First-principles data

Crystal; Symmetry; System; Functional; Remark; Result
CuNi4FeS8; F-43m, cubic; uniaxial ε_[111] = +2%, ε⊥ = 0; PET-OMAD-S (machine-learned potential); -; "strain energy per atom 3.293 meV atom⁻¹; uniaxial normal stress (compression negative) 3.601 GPa"
CuH2AsO4; Pna21, orthorhombic; uniaxially strained by -0.5% along [010]; PBE; -; "strain energy per atom 0.030 meV atom⁻¹; uniaxial normal stress (compression negative) -0.118 GPa"
W3S5Se; Cm; +3% biaxial strain in the (001) plane, other dimensions held; GFN1-xTB (tight binding); -; "strain energy per atom 21.93 meV atom⁻¹; avg. in-plane stress (+ = tension) 6.407 GPa"
WC-type MoN; P-6m2; +1.6% biaxial strain in the (0001) plane; PET-MAD-S 1.6 (machine-learned potential); -; "strain energy per atom 7.702 meV atom⁻¹; avg. in-plane stress (+ = tension) 7.569 GPa"
ordered Ge0.25Si0.75O2; C2, monoclinic; (001) plane strained biaxially by +0.5%; rigid-ion Morse (force field); -; "strain energy per atom 0.087 meV atom⁻¹; avg. in-plane stress (+ = tension) 0.173 GPa"
TiCl4; P2/c; -0.8% biaxial strain in the (001) plane; PBE+D3(BJ); -; "strain energy per atom 0.528 meV atom⁻¹; avg. in-plane stress (+ = tension) -0.194 GPa"
cubic strontium titanium oxide; -; (001) plane strained biaxially by +1%; PET-OMAD-S (machine-learned potential); -; "strain energy per atom 2.617 meV atom⁻¹; avg. in-plane stress (+ = tension) 3.497 GPa"
berndtite (tin(IV) sulfide); P-3m1, trigonal; applied [1-100]–[0001] shear of +3.6%; r2SCAN+rVV10; -; "strain energy per atom 0.761 meV atom⁻¹; tangential stress 0.291 GPa"
YScInAlO6; R3, rhombohedral; uniaxially strained by +3% along [1-100]; SevenNet-0 (machine-learned potential); -; "strain energy per atom 5.699 meV atom⁻¹; uniaxial normal stress (compression negative) 4.983 GPa"
carbon (C); -; 2D form, uniaxial strain εyy = -0.5%, y in-plane and ⊥ shortest lattice vector; AIREBO (force field); -; "strain energy per atom 0.556 meV atom⁻¹; uniaxial stress as force per unit width (positive for tension) -1.420 N/m"
LaNi2Zn; P63/mmc, hexagonal; (10-10) plane strained biaxially by +3%; MACE-MPA-0 (machine-learned potential); -; "strain energy per atom 11.16 meV atom⁻¹; avg. in-plane stress (+ = tension) 3.400 GPa"
tungstic oxide (WO3); Cmcm, orthorhombic; applied [001]–[100] shear of +1.5%; r2SCAN; -; "strain energy per atom 0.674 meV atom⁻¹; tangential stress 1.041 GPa"
ordered SnS0.75Se0.5Te0.75; Pm, monoclinic; uniaxial ε_[010] = -3.6%, ε⊥ = 0; vdW-DF2; doubtful: it includes the strain energy of another functional's geometry; strain energy per atom 60.70 meV atom⁻¹
defect chalcopyrite HgAl2Se4; -; (110) plane strained biaxially by -1.5%; PBEsol; -; "strain energy per atom 2.768 meV atom⁻¹; avg. in-plane stress (+ = tension) -1.157 GPa"
silicon dioxide (SiO2); Pna21, orthorhombic; uniaxially strained by +3% along [001]; non-SCC DFTB (tight binding); -; "strain energy per atom 2.754 meV atom⁻¹; uniaxial normal stress (compression negative) 2.180 GPa"
rocksalt calcium telluride; Fm-3m, cubic; uniaxially strained by -1% along [001]; PET-MAD-S 1.6 (machine-learned potential); -; "strain energy per atom 0.864 meV atom⁻¹; uniaxial normal stress (compression negative) -0.879 GPa"
SnSi6C7; R3m, rhombohedral; uniaxially strained by -1.5% along [1-100]; PET-OMat-S (machine-learned potential); -; "strain energy per atom 3.040 meV atom⁻¹; uniaxial normal stress (compression negative) -5.794 GPa"
In2GaN3; P3m1; -3% biaxial strain in the (0001) plane; PET-OMat-S (machine-learned potential); -; "strain energy per atom 22.72 meV atom⁻¹; avg. in-plane stress (+ = tension) -8.720 GPa"
aluminium arsenate (AlAsO4); I-4, tetragonal; uniaxial ε_[001] = -3%, ε⊥ = 0; PBEsol; -; "strain energy per atom 2.573 meV atom⁻¹; uniaxial normal stress (compression negative) -1.299 GPa"
BaPbZr2O6; Pmm2; +3% biaxial strain in the (010) plane, other dimensions held; PBE; -; "strain energy per atom 20.24 meV atom⁻¹; avg. in-plane stress (+ = tension) 6.505 GPa"
inverse spinel magnesium orthostannate; Imma, orthorhombic; applied [010]–[001] shear of +3%; PBE+D3; -; "strain energy per atom 3.171 meV atom⁻¹; tangential stress 2.810 GPa"
ordered ZrPCl0.5Br0.5; -; 2D form, in-plane εxx = εyy = +2%; PET-OMat-S (machine-learned potential); -; "strain energy per atom 2.998 meV atom⁻¹; avg. in-plane σ2D (tension > 0) 1.050 N/m"
ordered WSe1.25Te0.75; Cm, monoclinic; uniaxial ε_[001] = +1.5%, ε⊥ = 0; MACE-MPA-0+D3(BJ) (machine-learned potential); -; "strain energy per atom 2.606 meV atom⁻¹; uniaxial normal stress (compression negative) 2.496 GPa"
ordered W0.75Mo0.25S0.75Se1.25; Cm, monoclinic; (100) plane strained biaxially by -1.6%; PBE+D3(BJ); -; "strain energy per atom 8.112 meV atom⁻¹; avg. in-plane stress (+ = tension) -4.300 GPa"